Formula	Symmetry	Functional	Longitudinal acoustic velocity (polycrystalline average) [km/s]	v_t (polycrystal) [km/s]	Debye temperature Θ_D from the average sound velocity [K]	measured
CdZnIn4O8	F-43m, no. 216	SevenNet-l3i5 (machine-learned potential)	5.586	2.763	383.9	-
B1 indium mononitride	-	DFT (LDA)	6.243	3.570	510.2	InN (P63mc): Debye temperature 660 K (calorimetric, fit over narrow temperature range, heat capacity Debye fit)
Al4As3Sb	Amm2, no. 38	PBE+D3	5.485	3.155	357.5	-
zinc-blende SiGe	-	GFN1-xTB (tight binding)	5.958	3.283	382.3	-